formula  space group  method  calculated density [g/cm3]  average nearest-neighbor distance [angstrom]  a-axis lattice constant [angstrom]  length of lattice vector b [angstrom]  lattice constant c [angstrom]  mean distance between the tin site and the 4 closest atoms [angstrom]
PtSn3P2  P1  r2SCAN  7.395  2.522  5.433  6.068  8.887  2.652